Simulation summary

Crystal; Space group; Case; Theory; CBM depth below vacuum [eV]; measured
SrLaCuSe3; Cmcm; (001) surface, ending in half a plane of SrCuSe over Se, from the bulk band edges; r2SCAN+rVV10; 3.68; -
half-Heusler VRuSb; F-43m, #216; (110) surface, top layer VRuSb, then VRuSb, from the bulk band edges; DFT-HSE06; 3.53; -
Rb2Gd4Cu4S9; C2/m, #12; (001) surface, top layer RbCuS, then S, from the bulk band edges; DFT-r2SCAN; 2.97; -
Ca3MoO6; R-3, #148; (21-34) surface, top layer Ca, then CaO3, from the bulk band edges; DFT-r2SCAN; 2.59; -
Al5O6(BO3); Cmc21; (110) surface, ending in O (out of AlO2) over AlO (out of AlO2) and Al, from the bulk band edges; DFT-HSE06; 2.39; -
Rb2MoS4; Pnma, #62; (001) surface, top layer Rb, then 2 S, from the bulk band edges; DFT-HSE06; 3.18; -
NbO2; P21/c, #14; (010) surface, top layer O, then O and Nb, from the bulk band edges; DFT-r2SCAN; 4.67; -
15R-ZnS; R3m; (11-20) surface, ending in ZnS over ZnS, from the bulk band edges; DFT-r2SCAN; 3.54; ZnS (zincblende, F-43m): electron affinity 3.9 eV
BaSr3Ti4O12; I4mm, #107; (110) surface, top layer a half-occupied layer of O, then BaSrTi2O2, from the bulk band edges; DFT-r2SCAN; 3.86; -
AgGaTeS; I212121; (101) surface, ending in Ag over S, from the bulk band edges; DFT-HSE06; 4.18; -
Al5C3N; P63mc, #186; (21-30) surface, top layer Al3CN, then Al4C4, from the bulk band edges; DFT-HSE06; 3.01; -
InAsSe3; Cmc21; (010) surface, ending in Se over Se and As, from the bulk band edges; r2SCAN+rVV10; 4.71; -
tetragonal double perovskite Sr2GaSbO6; -; (101) surface, top layer a half-occupied layer of Ga, then O, from the bulk band edges; DFT-HSE06; 2.62; -
Rb2HfF6; P-3m1, #164; (01-11) surface, top layer 2 F, then F, from the bulk band edges; DFT-r2SCAN; 1.17; -
K2PdS8O26; P-1, #2; (010) surface, top layer O, then O and O, from the bulk band edges; DFT-HSE06; 5.12; -
CdZn2O3; Cc, #9; (010) surface, top layer CdZnO, then O, from the bulk band edges; DFT-r2SCAN; 5.20; -